Computed values

[DFT (PBEsol)] stannous oxide (SnO), oxygen-site fluorine (F(O)) in a sheet, 12.5% F: out-of-plane distance between the outermost atoms = 2.452 Å, mean distance between the dopant and its 4 nearest neighbours = 2.381 Å, relative variation of the area per atom = -0.382 %
[PBE+D3(BJ)] ordered Hf₀.₅Ti₀.₅S₂ [P2/m, No. 10], sheet, 2 layers: out-of-plane distance between the outermost atoms = 8.596 Å, average spacing between neighboring layers = 5.670 Å